DFT results

DFT-r2SCAN predicts that RbAg2AsO4 (I-42m) has a Rb 4p electron count per atom (filled states) of 6.0, an occupied Rb 4p band center relative to the valence band maximum of -9.95 eV, an Ag 4d electron count per atom (filled states) of 9.9, an occupied Ag 4d band center relative to the valence band maximum of -2.12 eV, an As 4s electron count per atom (filled states) of 0.5 and an occupied As 4s band center relative to the valence band maximum of -9.18 eV.

DFT-r2SCAN predicts that tetragonal Ba2Pt3InSn4 (P-4m2) has an interband imaginary permittivity ε″ at 0.5 eV of 51, an interband imaginary permittivity ε″ at 0.75 eV of 33, an interband imaginary permittivity ε″ at 1 eV of 24, an interband imaginary permittivity ε″ at 1.25 eV of 24, an interband imaginary permittivity ε″ at 1.5 eV of 20 and an interband imaginary permittivity ε″ at 2 eV of 16.

DFT-r2SCAN gives tetragonal YCo4P2 (P4_2/mnm) a volume per atom of 12.9 Å3/atom.

r2SCAN+rVV10 gives monoclinic Tl2AgICl6 (C2/m) a computed Eg^dir (with SOC) of 1.05 eV.

DFT-r2SCAN gives tetragonal Zr4FePd (P4/mcc) (remark: elastically unstable) a volumetric mass density of 7.46 g/cm^3.

DFT-r2SCAN gives tetragonal Hf3Co2Au (P4/mmm) an elastic constant C11 of 211 GPa, an elastic constant C12 of 108 GPa, an elastic constant C13 of 129 GPa, an elastic constant C33 of 212 GPa, an elastic constant C44 of 74.9 GPa and an elastic constant C66 of 63.0 GPa.

DFT-r2SCAN predicts that TlLuP2S6 (P21) has a convex hull distance ΔE_hull of 0.0 meV per atom, a cohesion energy of 3.98 eV per atom, a volumetric mass density of 4.44 g/cm^3 and an energy of formation including the spin-orbit interaction of -0.873 eV per atom.

r2SCAN+rVV10 gives monoclinic BaWS4 (P2_1/c) an effective electron mass at 19° to the a* axis of 1.1 m_e, an effective electron mass in the b direction of 2.4 m_e and an electron effective mass me* at 19° from c of 4.2 m_e.

DFT-r2SCAN gives trigonal Hg4CdS5 (P3m1) an electronic band gap at the r2SCAN level without SOC of 0.11 eV.

DFT-r2SCAN predicts that cubic Zr3Ga (Pm-3m) has an unscreened Drude ħω_p of 4.01 eV, an energy of the lowest plasmon mode of 16.30 eV, a −ε1/ε2 at 633 nm of 0.07, a solar absorptance at zero transmittance of 37 %, a fraction of daylight transmitted by a 10-nm-thick film of 20 % and a mean imaginary part of the interband dielectric function from 800 to 2500 nm of 51.

DFT-r2SCAN predicts that cubic HfCo4Au (F-43m) has a volumetric mass density of 12.8 g/cm^3.

DFT-r2SCAN predicts that rhombohedral SrNbF6 (R-3m) has a net magnetic moment μ of 0.12 Bohr magnetons per atom.